triclinic Ag2Mo2O7 by r2SCAN -> formation energy -1.60 eV atom⁻¹
Ti4AlN2 in Cmcm by r2SCAN -> formation energy -1.29 eV atom⁻¹
Sr2FePdO6 in I4/m by r2SCAN -> formation energy -1.92 eV atom⁻¹
U2C2Se in C2/c by r²SCAN+rVV10 -> formation energy -0.81 eV atom⁻¹
Sc3MgAl in Cmcm by r2SCAN -> formation energy -0.23 eV atom⁻¹
CaSc4Au5 in P4/mmm by r2SCAN -> formation energy -0.85 eV atom⁻¹
V3Co in Fm-3m by r2SCAN -> formation energy -0.07 eV atom⁻¹
Be2AlO2N in Cmc2_1 by HSE06 -> formation energy -2.32 eV atom⁻¹
Be2Si2AsP3 in C2 by r2SCAN -> formation energy -0.41 eV atom⁻¹
Mg4CdTe5 in P3m1 by r²SCAN+rVV10 -> formation energy -0.93 eV atom⁻¹
Mo3Zn3N in Fd-3m by r2SCAN -> formation energy -0.23 eV atom⁻¹
ScIrSi2 in Pnma by r2SCAN -> formation energy -0.94 eV atom⁻¹